Calculated properties

Crystal & Space group & System & Method & Remark & Result \\
\hline
cuprite cuprous oxide & - & Zn atom occupying a Cu lattice site adjacent to an O monovacancy, charge -1, atom: Zn with 1 O at 2.01 Å and 2 Cu at 2.44 to 2.58 Å, part of the defect & HSE06 ΔSCF on r2SCAN geometries & such values missed their lab check, which had only other elements & Zn 2p BE shift referenced to the zinc-on-copper defect with charge +1 -2.56 eV \\
amorphous In-Zn-O with In:Zn = 1:5 & - & Zn atom (with a share of the trapped electrons; neighbours O at 2.05, 2.08 and 2.34 Å; H at 2.16 Å; nearest metal Zn at 2.52 Å; 1.7 Å from the defect) at an O vacancy holding one H (charge -1; as H on metal; the missing O was bonded to 1 In and 3 Zn; nearest metals Zn at 1.7 Å, Zn at 1.9 Å, In at 2.1 Å, Zn at 2.6 Å and Zn at 2.9 Å) & r2SCAN ΔSCF & not checked against measurements; a learned potential made the glass; it may ionize in a larger cell; metals trap two of the electrons, and in HSE06 such forms are almost never as stable as charge +1; without the cell's charged background, about 0.2 eV higher per unit of positive charge & Zn 2p core-level binding energy shift relative to the Zn average in the defect-free film -0.21 eV \\
amorphous In-Ga-Zn oxide (In:Ga:Zn = 1:3:6) & - & Zn atom (neighbours O at 1.86, 1.92, 1.98 and 1.99 Å; nearest metal Zn at 2.98 Å; 2.44 Å from the defect) at interstitial H (charge +1; as a hydroxyl; nearest metals Zn at 2.4 Å, Zn at 2.4 Å, Zn at 2.5 Å, Ga at 2.6 Å and Zn at 2.6 Å) & r2SCAN ΔSCF & not checked against measurements; a learned potential made the glass; without the cell's charged background, about 0.2 eV higher per unit of positive charge & Zn 2p core-level binding energy shift relative to the Zn average in the defect-free film -0.27 eV \\
amorphous HfO2/amorphous In3GaZn2O8 heterostructure & - & Zn atom (bonded to 4 O at 1.96 to 2.08 Å; 2.0 Å from the defect's centre; 0.1 Å into the amorphous In3GaZn2O8 from the interface) at an O vacancy (charge +2; 0.4 Å into the amorphous HfO2 from the interface) in a stack & r2SCAN ΔSCF on HSE06 geometries & atoms' shifts narrowly missed their lab check; one small model of the interface; includes a wider rearrangement of the stack; atoms move off their sites & Zn 2p binding energy shift relative to the average inside the defect-free amorphous In3GaZn2O8 0.68 eV \\
amorphous 1:1:4 indium-gallium-zinc oxide & - & Zn atom (with a share of the trapped electrons; neighbours O at 1.95, 2.03 and 2.05 Å; nearest metal Ga at 2.41 Å; 2.92 Å from the defect) at an O vacancy holding one H (charge -1; as H on metal; the missing O was bonded to 2 Ga and 2 Zn; nearest metals Zn at 1.3 Å, Ga at 1.9 Å, Ga at 2.4 Å, Zn at 2.5 Å and Zn at 2.9 Å) & LAK ΔSCF on r2SCAN geometries & not checked against measurements; a learned potential made the glass; metals trap two of the electrons, and in HSE06 such forms are almost never as stable as charge +1; without the cell's charged background, about 0.2 eV higher per unit of positive charge & Zn 2p core-level binding energy shift relative to the Zn average in the defect-free film -0.12 eV \\
amorphous Ga-Zn-O with Ga:Zn = 5:1 & - & Zn atom (neighbours O at 1.91, 1.93, 2.00 and 2.03 Å; nearest metal Ga at 2.84 Å; 2.54 Å from the defect) at an O vacancy (charge +2; the missing O was bonded to 3 Ga and 1 Zn; nearest metals Ga at 1.9 Å, Ga at 2.3 Å, Zn at 2.5 Å, Ga at 2.8 Å and Ga at 3.0 Å) & LAK ΔSCF on r2SCAN geometries & not checked against measurements; a learned potential made the glass; includes a lasting rearrangement of the glass; without the cell's charged background, about 0.2 eV higher per unit of positive charge & Zn 2p core-level binding energy shift relative to the Zn average in the defect-free film -0.20 eV \\
amorphous Ga-Zn-O with Ga:Zn = 1:1 & - & Zn atom (neighbours O at 1.88, 1.95, 2.03 and 2.10 Å; nearest metal Zn at 2.88 Å), pristine structure from quench run 8 & LAK ΔSCF on r2SCAN geometries & not checked against measurements; a learned potential made the glass & Zn 2p core-level binding energy shift relative to the Zn average in the defect-free film -0.04 eV \\
amorphous 2:3:1 indium-gallium-zinc oxide & - & metal with a share of the trapped electrons at interstitial H (charge -1; with two electrons trapped on metals) & r2SCAN ΔSCF & not checked against measurements; a learned potential made the glass; without the cell's charged background, about 0.2 eV higher per unit of positive charge; some sites may ionize in a larger cell; some sites include a lasting rearrangement of the glass; most sites are probably less stable than at charge +1 & Zn 2p BE shift vs. the defect-free film's Zn mean (average of 4 Zn sites) -0.37 eV; Zn 2p XPS binding-energy shift from the element's average in the defect-free film (lowest of 4 sites occupied by Zn) -0.64 eV; ΔBE(Zn 2p) relative to the Zn mean in the defect-free film (max of 4 Zn sites) 0.21 eV \\
amorphous Ga-Zn-O with Ga:Zn = 1:2 & - & Zn atom (neighbours O at 1.86, 1.90, 2.02 and 2.13 Å; nearest metal Zn at 2.91 Å), pristine structure from quench run 3 & r2SCAN ΔSCF & not checked against measurements; a learned potential made the glass & Zn 2p core-level binding energy shift relative to the Zn average in the defect-free film -0.57 eV \\
amorphous 1:1:2 indium-gallium-zinc oxide & - & Zn atom (neighbours O at 1.85, 1.97 and 2.10 Å; H at 1.67 Å; nearest metal In at 3.03 Å; 1.67 Å from the defect) at an O vacancy holding one H (charge +1; as H on metal; the missing O was bonded to 2 In and 2 Zn; nearest metals Zn at 1.7 Å, In at 2.2 Å, In at 2.5 Å, Zn at 2.7 Å and Ga at 3.2 Å) & HSE06 ΔSCF on r2SCAN geometries & not checked against measurements; a learned potential made the glass; without the cell's charged background, about 0.2 eV higher per unit of positive charge & Zn 2p core-level binding energy shift relative to the Zn average in the defect-free film 0.46 eV \\
amorphous 4:1:1 indium-gallium-zinc oxide & - & Zn atom (neighbours O at 1.89, 2.00, 2.02 and 2.06 Å; nearest metal In at 2.98 Å; 3.1 Å from the defect) at an O vacancy (charge +2; the missing O was bonded to 2 In and 1 Ga; nearest metals In at 2.0 Å, Ga at 2.1 Å, In at 2.7 Å, Zn at 3.1 Å and Ga at 3.1 Å) & r2SCAN ΔSCF & not checked against measurements; a learned potential made the glass; without the cell's charged background, about 0.2 eV higher per unit of positive charge & Zn 2p core-level binding energy shift relative to the Zn average in the defect-free film 0.23 eV \\
amorphous In-Ga-Zn oxide (In:Ga:Zn = 5:1:6) & - & Zn atom (neighbours O at 1.90, 1.97, 1.99 and 2.09 Å; nearest metal Ga at 2.93 Å; 3.14 Å from the defect) at interstitial H (charge +1; as a hydroxyl; nearest metals Zn at 2.4 Å, Ga at 2.6 Å, Zn at 2.6 Å, Zn at 2.7 Å and In at 2.8 Å) & LAK ΔSCF on r2SCAN geometries & not checked against measurements; a learned potential made the glass; without the cell's charged background, about 0.2 eV higher per unit of positive charge & Zn 2p core-level binding energy shift relative to the Zn average in the defect-free film 0.47 eV \\
amorphous In-Zn-O with In:Zn = 1:3 & - & Zn atom (with a share of the trapped electrons; neighbours O at 1.93 and 2.05 Å; nearest metal Zn at 2.58 Å; 1.93 Å from the defect) at an O vacancy holding one H (charge -1; as H on metal; the missing O was bonded to 2 In and 2 Zn; nearest metals Zn at 1.9 Å, In at 1.9 Å, Zn at 2.1 Å, In at 2.4 Å and Zn at 2.7 Å) & HSE06 ΔSCF on r2SCAN geometries & not checked against measurements; a learned potential made the glass; it may ionize in a larger cell; metals trap two of the electrons, and in HSE06 such forms are almost never as stable as charge +1; without the cell's charged background, about 0.2 eV higher per unit of positive charge & Zn 2p core-level binding energy shift relative to the Zn average in the defect-free film 0.19 eV \\
amorphous 2:1:3 indium-gallium-zinc oxide & - & Zn atom (neighbours O at 1.98, 2.00, 2.08 and 2.14 Å; H at 1.87 Å; nearest metal In at 2.92 Å; 1.86 Å from the defect) at interstitial H (charge -1; as H on metal; nearest metals Zn at 1.9 Å, In at 1.9 Å, Zn at 2.1 Å, Zn at 2.2 Å and In at 3.4 Å) & r2SCAN ΔSCF & not checked against measurements; a learned potential made the glass; usually not the lowest form at this charge; includes a lasting rearrangement of the glass; without the cell's charged background, about 0.2 eV higher per unit of positive charge & Zn 2p core-level binding energy shift relative to the Zn average in the defect-free film 0.03 eV \\
amorphous In-Zn oxide (In:Zn = 1:2) & - & Zn atom (neighbours O at 1.93, 1.95 and 1.98 Å; H at 1.65 Å; nearest metal Zn at 2.77 Å; 1.65 Å from the defect) at interstitial H (charge -1; as H on metal; nearest metals Zn at 1.7 Å, In at 2.0 Å, Zn at 2.7 Å, In at 2.8 Å and Zn at 2.9 Å) & r2SCAN ΔSCF & not checked against measurements; a learned potential made the glass; usually not the lowest form at this charge; includes a lasting rearrangement of the glass; without the cell's charged background, about 0.2 eV higher per unit of positive charge & Zn 2p core-level binding energy shift relative to the Zn average in the defect-free film -0.01 eV \\
amorphous Ga-Zn-O with Ga:Zn = 2:1 & - & Zn atom (neighbours O at 1.87, 1.94, 2.00 and 2.04 Å; nearest metal Ga at 3.04 Å), pristine structure from quench run 6 & LAK ΔSCF on r2SCAN geometries & not checked against measurements; a learned potential made the glass & Zn 2p core-level binding energy shift relative to the Zn average in the defect-free film -0.21 eV \\
α-alumina & R-3c & Ga atom occupying an Al lattice site adjacent to a Zn atom occupying an Al lattice site, charge -1, atom: Zn with 6 O at 1.94 to 2.19 Å, part of the defect & r2SCAN ΔSCF & such values missed their lab check, which had only other elements & Zn 2p BE shift referenced to the zinc-on-aluminum defect with charge -1 0.00 eV; Zn 2p initial-state CLS vs. Zn_Al (q = -1) 0.00 eV; core-hole screening contribution to the Zn 2p binding-energy shift with respect to substitutional Zn_Al with charge -1 0.00 eV \\
zincblende zinc sulfide & - & zinc divacancy, charge -2, atom: Zn with 3 S at 2.25 to 2.28 Å, 4.1 Å from the defect & r2SCAN ΔSCF & such values missed their lab check, which had only other elements & Zn 2p core-electron binding energy shift (ΔCEBE) relative to the pristine lattice 0.21 eV; Zn 2p initial-state CLS vs. defect-free bulk 0.18 eV; final-state term of the Zn 2p CLS (referenced to the defect-free bulk) 0.03 eV \\
amorphous 3:1:1 indium-gallium-zinc oxide & - & Zn atom (neighbours O at 1.89, 1.95, 2.02 and 2.06 Å; nearest metal In at 3.03 Å; 2.35 Å from the defect) at interstitial H (charge +1; as a hydroxyl; nearest metals Zn at 2.4 Å, Zn at 2.4 Å, In at 2.7 Å, In at 2.9 Å and Ga at 3.0 Å) & LAK ΔSCF on r2SCAN geometries & not checked against measurements; a learned potential made the glass; without the cell's charged background, about 0.2 eV higher per unit of positive charge & Zn 2p core-level binding energy shift relative to the Zn average in the defect-free film 0.27 eV \\
amorphous In-Zn oxide (In:Zn = 5:1) & - & Zn atom (neighbours O at 1.95, 1.97, 2.01 and 2.02 Å; nearest metal Zn at 3.01 Å; 2.14 Å from the defect) at an O vacancy (charge +2; the missing O was bonded to 1 In and 2 Zn; nearest metals Zn at 2.0 Å, Zn at 2.1 Å, In at 2.3 Å, Zn at 3.2 Å and In at 3.6 Å) & r2SCAN ΔSCF & not checked against measurements; a learned potential made the glass; without the cell's charged background, about 0.2 eV higher per unit of positive charge & Zn 2p core-level binding energy shift relative to the Zn average in the defect-free film 0.55 eV \\
amorphous 3:1:2 indium-gallium-zinc oxide & - & Zn atom (neighbours O at 1.97, 2.00, 2.04, 2.11 and 2.13 Å; nearest metal In at 3.10 Å; 2.47 Å from the defect) at interstitial H (charge +1; as a hydroxyl; nearest metals Zn at 2.3 Å, Zn at 2.5 Å, Zn at 2.8 Å, Ga at 3.1 Å and Zn at 3.1 Å) & HSE06 ΔSCF on r2SCAN geometries & not checked against measurements; a learned potential made the glass; without the cell's charged background, about 0.2 eV higher per unit of positive charge & Zn 2p core-level binding energy shift relative to the Zn average in the defect-free film -0.20 eV \\
amorphous InGaZnO4 cooled from the melt at 270 K/ps & - & metal atom (of those within 4 Å) whose 1s level changes most at an O vacancy (charge +2) & LAK ΔSCF on r2SCAN geometries & not checked against measurements; a learned potential made the glass; without the cell's charged background, about 0.2 eV higher per unit of positive charge; some sites include a lasting rearrangement of the glass & Zn 2p BE shift vs. the defect-free film's Zn mean (average of 12 Zn sites) 0.53 eV; Zn 2p XPS binding-energy shift from the element's average in the defect-free film (lowest of 12 sites occupied by Zn) -0.37 eV; ΔBE(Zn 2p) relative to the Zn mean in the defect-free film (max of 12 Zn sites) 1.01 eV; site-averaged Zn 2p CLS in 4-fold oxygen coordination (7 sites, site BE minus mean Zn BE in the defect-free film) 0.51 eV \\